compound	space group	method	remark	net magnetization [μ_B/atom]
BiPbSr4Ba2ON	Pmmm	r²SCAN+rVV10	-	0.0
GdY3RuI5	P1	r²SCAN	-	0.0
Th3SeS2	P-3m1	LDA	-	0.0
copper gallium rhodium sulfide CuGa2RhS5	Cmcm	r²SCAN+rVV10	-	0.1
silver gallium zirconium oxide AgGa2ZrO6	Pc	r²SCAN	the magnetic order is undecided	0.0
Ca-Cu-In compound Ca2CuIn	Cm	r²SCAN	-	0.0
Tl2WO6	P2/c	r²SCAN	-	0.0
Ta5CN4	P-6m2	r²SCAN	-	0.0
titanium tungsten nitride TiWN2	Pc	r²SCAN	-	0.0
BaSe2S	Cmm2	r²SCAN+rVV10	-	0.0
TiGeNbTe4	P-1	r²SCAN+rVV10	-	0.0
copper cobalt oxide Cu3Co4O7	R3m	r²SCAN+U	-	0.0